DFT results

A neutral cadmium vacancy (site 5 of 5) in PbCd₅S₂Se₄ in Cm, no. 8 (36-atom host supercell, chemical potentials taken from the elemental phases) was studied in r2SCAN meta-GGA, where its formation energy equals 3.03 eV.

A neutral selenium vacancy (site 2 of 5) in MgZn₅SSe₅ in Pm, no. 6 (24-atom host supercell, chemical potentials taken from the elemental phases) was studied in PET-OMat-S+D3(BJ) (machine-learned potential), where its formation energy equals 3.71 eV.

Within GGA-PBEsol, a neutral selenium vacancy (site 5 of 7) in Zn₈SSe₇ in R3m, no. 160 (48-atom host supercell, chemical potentials taken from the elemental phases) is found to have a formation energy of 3.44 eV.

Within r2SCAN meta-GGA, a neutral nitrogen antisite on the carbon site (site 1 of 2) in K₃ReC₄N₄O₂ in P-1, no. 2 (28-atom host supercell, chemical potentials taken from the elemental phases) is found to have a formation energy of 0.58 eV.

A neutral zinc antisite on the mercury site (site 1 of 2) in HgZn₃S₄ in R3m, no. 160 (48-atom host supercell, chemical potentials taken from the elemental phases) was studied in r2SCAN meta-GGA, where its formation energy equals -1.79 eV.

A neutral vanadium vacancy (site 3 of 3) in KV₅S₈ in C2/m, no. 12 (28-atom host supercell, chemical potentials taken from the elemental phases) was studied in optB88-vdW (remark: doubtful: it includes the strain energy of another functional's geometry), where its formation energy equals 2.19 eV.

Within HSE06 hybrid DFT, a neutral scandium vacancy (10-fold site) in Sc₃Si₅ in P1, no. 1 (32-atom simulation cell, Si-rich chemical potentials) (remark: doubtful: it includes the strain energy of another functional's geometry) is found to have a formation energy of 2.12 eV.

Within r²SCAN+SOC, a neutral ruthenium antisite on the gallium site (5-fold site) in LaRuNiGa₂ in P4/nmm, no. 129 (30-atom host supercell, chemical potentials taken from the elemental phases) is found to have a formation energy of 1.68 eV.